Calculated properties

adsorbed CH3O on Co/Si-terminated CoSi(100) by optB88-vdW//rev-vdW-DF2 (remark: the same calculation in rev-vdW-DF2 missed its lab check) → energy of formation from CH4(g), H2O(g) and H2(g) 0.03 eV